First-principles data

Formula, Symmetry, System, Theory, Remark, Result
Y6AsSe5, C2/m, -, GGA-PBEsol, -, density of states within about 0.4 eV of the Fermi level 0.426 states/eV per atom; shear modulus (Hill average) 40.02 GPa; Young's modulus (Hill average) 103.8 GPa; Poisson's ratio (Hill average) 0.297; longitudinal speed of sound in a polycrystal 4.808 km/s; transverse speed of sound in a polycrystal 2.585 km/s
iron aluminum germanide Fe₇Al₄Ge₆, Im-3m, "Si-for-Al substitution, 1 in 8", BEEF-vdW, -, density of states within about 0.4 eV of the Fermi level 0.567 states/eV per atom; spin polarisation near the Fermi level -60.91 %; net spin moment of the cell 16.59 μB; largest spin moment on one atom 1.694 μB
Au, Fm-3m, "As substituting for Au, 1 in 27", GGA-PBEsol, -, density of states within about 0.4 eV of the Fermi level 0.279 states/eV per atom
FeAlSi, I4mm, -, r2SCAN meta-GGA, -, density of states within about 0.4 eV of the Fermi level 0.150 states/eV per atom; spin polarisation near the Fermi level 96.37 %; largest spin moment on one atom 1.229 μB
Ni₉Si₂Sb, P4/mmm, "neutral Sb monovacancy, 48-atom cell", r2SCAN meta-GGA, -, density of states within about 0.4 eV of the Fermi level 0.745 states/eV per atom
scandium zinc germanide Sc₂Zn₃Ge, Fmmm, -, GGA-PBEsol, -, density of states within about 0.4 eV of the Fermi level 0.549 states/eV per atom; highest zone-centre vibration of the computed cell 265.0 cm⁻¹
Sc₅Si₂Te, Fmmm, -, GGA-PBEsol, -, density of states within about 0.4 eV of the Fermi level 1.256 states/eV per atom
manganese iron boride MnFeB₂, Pmc2₁, -, GGA-PBEsol, -, density of states within about 0.4 eV of the Fermi level 0.596 states/eV per atom; spin polarisation near the Fermi level -41.84 %; largest spin moment on one atom 1.730 μB; energy of mixing from MnB and FeB in the Pnma structure -6.397 meV/atom
Nb3B2, P4/mbm, "Mg substituting for Nb (12-fold site), 1 in 18", vdW-DF3-opt1, -, density of states within about 0.4 eV of the Fermi level 0.353 states/eV per atom
ScCu2Al3, P6/mmm, -, GGA-PBEsol, -, density of states within about 0.4 eV of the Fermi level 0.308 states/eV per atom; shear modulus (Hill average) 77.65 GPa; Young's modulus (Hill average) 188.5 GPa; elastic constant C11 198.0 GPa; elastic constant C12 50.71 GPa; elastic constant C13 65.24 GPa
Mg-Au-Cu compound MgAuCu₂, P4/mmm, -, HISS, -, density of states within about 0.4 eV of the Fermi level 0.238 states/eV per atom
zirconium nickel silicide ZrNiSi, P4/nmm, -, HSE06 hybrid DFT, -, density of states within about 0.4 eV of the Fermi level 0.406 states/eV per atom
Ta3NbV2C6, P3m1, -, HSE06 hybrid DFT, -, density of states within about 0.4 eV of the Fermi level 0.303 states/eV per atom
PuO2, Fm-3m, "P substituting for O, 12.5% P", r2SCAN meta-GGA, doubtful, density of states within about 0.4 eV of the Fermi level 0.407 states/eV per atom; spin polarisation near the Fermi level 83.56 %
platinum indium fluoride PtInF₆, P-1, "neutral F monovacancy (site 2 of 3), 32-atom cell", HSE06 hybrid DFT, "doubtful: the average over energy may be far from the value at the Fermi level itself, and can even change the other way", density of states within about 0.4 eV of the Fermi level 0.178 states/eV per atom
Zn₃In₂Ge₃N₈, Cmm2, "C-for-N substitution (next to 1 In and 3 Zn), 1 in 16", HSEsol, -, density of states within about 0.4 eV of the Fermi level 0.070 states/eV per atom
hafnium tantalum carbide Hf₃Ta₄C₇, P-1, -, OFR2, -, density of states within about 0.4 eV of the Fermi level 0.272 states/eV per atom
PtTa2Se6, -, "Mo substituting for Ta in a sheet, 1 in 6", HSE06 hybrid DFT, -, density of states within about 0.4 eV of the Fermi level 0.145 states/eV per atom
Ti-Ag-Al compound TiAgAl₂, P4mm, "neutral Al monovacancy (next to 8 Al and 4 Ti), 32-atom cell", r2SCAN meta-GGA, -, density of states within about 0.4 eV of the Fermi level 0.573 states/eV per atom
Ba-Rh-Al compound BaRhAl₆, P4/mmm, -, r2SCAN+rVV10, -, density of states within about 0.4 eV of the Fermi level 0.363 states/eV per atom
Ta-Rh compound TaRh₇, Fm-3m, -, GGA-PBEsol, -, density of states within about 0.4 eV of the Fermi level 1.023 states/eV per atom
Fe-Pd-Ni compound Fe₆PdNi₅, Cmmm, "neutral interstitial O, 36-atom cell", r2SCAN+rVV10, -, density of states within about 0.4 eV of the Fermi level 0.605 states/eV per atom; spin polarisation near the Fermi level -53.51 %; largest spin moment on one atom 3.014 μB
CaRhAl5, P4/mmm, "Zr substituting for Ca, 1 in 4", r2SCAN meta-GGA, -, density of states within about 0.4 eV of the Fermi level 0.280 states/eV per atom
TaFeB4, P6/mmm, "neutral B vacancy, 24-atom cell", r2SCAN meta-GGA, -, density of states within about 0.4 eV of the Fermi level 0.407 states/eV per atom
Mg-La-Co compound MgLa₄Co, F-43m, -, GGA-PBEsol, -, density of states within about 0.4 eV of the Fermi level 1.139 states/eV per atom
yttrium tin carbide Y₂SnC, R-3m, "neutral interstitial H, 28-atom cell", HSE03, -, density of states within about 0.4 eV of the Fermi level 0.274 states/eV per atom
NiCu4Ag2Zn, P4/mmm, -, GGA-PBEsol, -, density of states within about 0.4 eV of the Fermi level 0.369 states/eV per atom; energy of mixing from NiCu6Zn and NiAg6Zn in the P4/mmm structure 54.24 meV/atom
Hf-Zr-In compound Hf₃Zr₃In, P6₃/m, "Sc-for-Zr substitution, 1 in 12", r2SCAN meta-GGA, -, density of states within about 0.4 eV of the Fermi level 0.940 states/eV per atom
SbAs₃, Fdd2, -, DFT-LDA, -, density of states within about 0.4 eV of the Fermi level 0.139 states/eV per atom
calcium chromium boride CaCr₂B₆, Immm, -, MS1, -, density of states within about 0.4 eV of the Fermi level 0.404 states/eV per atom
yttrium iron silicide Y₃Fe₇Si₂, C2/m, -, HISS, -, density of states within about 0.4 eV of the Fermi level 0.313 states/eV per atom; spin polarisation near the Fermi level -11.85 %; largest spin moment on one atom 3.039 μB
Sc-Al compound Sc₂Al, P6₃/mmc, "In-for-Al substitution, 16.7% In", r2SCAN meta-GGA, -, density of states within about 0.4 eV of the Fermi level 1.023 states/eV per atom